First-principles data

ordered K₀.₅Rb₁.₅AgSb (space group Pm) by HSE06 (remark: doubtful: it includes the strain energy of another functional's geometry) -> E_mix (ref. Rb₂AgSb and K₂AgSb, both Cmcm) 2.518 meV atom⁻¹
RbKAgSb (space group Ama2) by vdW-DF-cx -> E_mix (ref. Rb₂AgSb and K₂AgSb, both Cmcm) 4.981 meV atom⁻¹
ordered K₁.₅Rb₀.₅AgSb (space group Pm) by r2SCAN+D4 (remark: doubtful: it includes the strain energy of another functional's geometry) -> E_mix (ref. Rb₂AgSb and K₂AgSb, both Cmcm) 3.099 meV atom⁻¹